PbSrTiZrO6 [F-43m]
functional: SevenNet-l3i5 (machine-learned potential)
volume: 13.5 Å³/atom